Computed values

SnSiO4 (P2_1/c), (010)-oriented surface, 6.8 Å film by RPBE+D3 (remark: doubtful: it includes the strain energy of another functional's geometry) → surface energy 1.2 J m⁻²